DFT results

PBEsol run on TaVO₅ [No. 10], cell parameters taken from TaNbO₅ finished: average nearest-neighbour interatomic distance = 1.858 angstrom, mean bond length between the V site and its 6 nearest neighbours = 1.974 angstrom
PBE+D3(BJ) run on Al6Te3Se2S, sheet finished: average nearest-neighbour interatomic distance = 2.495 angstrom, out-of-plane distance between the outermost atoms = 14.82 angstrom, a = 3.882 angstrom, lattice constant b = 10.11 angstrom, mean bond length between the Al site and its 4 nearest neighbours = 2.557 angstrom
PBEsol run on ScGa₂AlN₄ [No. 65], cell parameters taken from ScIn₂AlN₄ finished: average nearest-neighbour interatomic distance = 2.193 angstrom, mean bond length between the Ga site and its 6 nearest neighbours = 2.244 angstrom
r2SCAN+D3(BJ) run on S (sulfur) [No. 154], +1.5% (0001) biaxial strain, out-of-plane dimension fixed finished: average nearest-neighbour interatomic distance = 2.057 angstrom, minimum first-shell coordination distance d_min of S = 2.054 angstrom, distance from sulfur to the furthest atom in its first coordination sphere = 2.063 angstrom
PBEsol run on ZrW₂TiSi₄ [No. 6], applied [010]–[001] shear of +1.5% finished: average nearest-neighbour interatomic distance = 2.510 angstrom, minimum first-shell coordination distance d_min of Zr = 2.562 angstrom, distance from zirconium to the furthest atom in its first coordination sphere = 2.741 angstrom
PBE+D3(BJ) run on HfTiS4 [P-3m1], +2% biaxial strain in the (0001) plane, other dimensions held finished: average nearest-neighbour interatomic distance = 2.497 angstrom, minimum first-shell coordination distance d_min of S = 2.460 angstrom, distance from sulfur to the furthest atom in its first coordination sphere = 2.535 angstrom
PBEsol run on Zr₂V₂WRe [No. 12], applied [010]–[100] shear of +4.5% finished: average nearest-neighbour interatomic distance = 2.720 angstrom, minimum first-shell coordination distance d_min of V = 2.547 angstrom, distance from vanadium to the furthest atom in its first coordination sphere = 2.649 angstrom
PBEsol run on YLuO3 [P63/mmc], -3.6% uniaxial strain along [0001], other dimensions held finished: average nearest-neighbour interatomic distance = 2.148 angstrom, minimum first-shell coordination distance d_min of Lu = 2.100 angstrom, distance from lutetium to the furthest atom in its first coordination sphere = 2.125 angstrom
r2SCAN run on Rb₂AgTaS₄ [No. 70], cell parameters taken from Cs₂AgTaS₄ finished: average nearest-neighbour interatomic distance = 2.649 angstrom, mean bond length between the Rb site and its 8 nearest neighbours = 3.739 angstrom
PBEsol run on CaCdPb [No. 189], ε = +2% along [1-100], all other strain components zero finished: average nearest-neighbour interatomic distance = 3.077 angstrom, minimum first-shell coordination distance d_min of Ca = 3.291 angstrom, distance from calcium to the furthest atom in its first coordination sphere = 4.030 angstrom
PBE run on Co₃NiSi₈ [No. 65], +2% (010) biaxial strain, out-of-plane dimension fixed finished: average nearest-neighbour interatomic distance = 2.343 angstrom, minimum first-shell coordination distance d_min of Si = 2.338 angstrom, distance from silicon to the furthest atom in its first coordination sphere = 2.387 angstrom
PBEsol run on SiGe [No. 8], cell parameters taken from SiSn finished: average nearest-neighbour interatomic distance = 2.574 angstrom, mean bond length between the Ge site and its 4 nearest neighbours = 2.608 angstrom
PBE run on rock-salt lithium fluoride, +1% (001) biaxial strain, out-of-plane dimension fixed finished: average nearest-neighbour interatomic distance = 2.030 angstrom, minimum first-shell coordination distance d_min of F = 2.030 angstrom, distance from fluorine to the furthest atom in its first coordination sphere = 2.050 angstrom
PBE run on NbVW₂Ge₄Si₄ [No. 47], applied [010]–[100] shear of +2.25% finished: average nearest-neighbour interatomic distance = 2.648 angstrom, minimum first-shell coordination distance d_min of W = 2.652 angstrom, distance from tungsten to the furthest atom in its first coordination sphere = 2.784 angstrom
PBEsol run on ReSSe, ultrathin sheet finished: average nearest-neighbour interatomic distance = 2.430 angstrom, out-of-plane distance between the outermost atoms = 3.439 angstrom, a = 3.065 angstrom, mean bond length between the Re site and its 6 nearest neighbours = 2.471 angstrom
PBEsol run on Au2PdIn3Sn6 [Cm], +1.5% biaxial strain in the (100) plane, other dimensions held finished: average nearest-neighbour interatomic distance = 2.821 angstrom, minimum first-shell coordination distance d_min of Au = 2.826 angstrom, distance from gold to the furthest atom in its first coordination sphere = 2.992 angstrom